[HSE06-D3(BJ)//r2SCAN+rVV10 with a CCSD(T) cluster correction] (101) surface of α-cristobalite SiO2 with a single-silanol density of 4.9 nm⁻², etch step (*O)3SiF + HCl(g) + H2O(g) → (*O)2SiClF + *OH + H2O(g) (HCl breaking the Si-O back bond, with H2O as the proton's relay), lateral cell size: 1.63 nm² (remark: r2SCAN+rVV10 missed its lab check on barriers; a lower adsorbed state, with the proton already passed, may exist): barrier height ΔE‡ above the adsorbed pre-reaction complex = 1.66 eV
[HSE06-D3(BJ)//r2SCAN+rVV10 with a ωB97M-V cluster correction] Si(100)-(2×1), with one Cl on each dimer atom, etch step H(g) → H (on its neighbour Si), with the surface's Si-Si parted (the first reaction of H• near the Si-Si back bond of (*Si)2(*SiCl)SiCl), 1.18 nm² cell (remark: r2SCAN+rVV10 missed its lab check on barriers; a lower path may exist; another bond may react more easily; semilocal DFT tends to lower or remove radicals' barriers; the saddle may be that of another motion): barrier height measured from the adsorbed state = 0.07 eV, E_TS relative to the separated reactants = 0.06 eV, activation energy of the reverse reaction = 0.97 eV, highest overall barrier between any state and a later state on the energy profile = 0.07 eV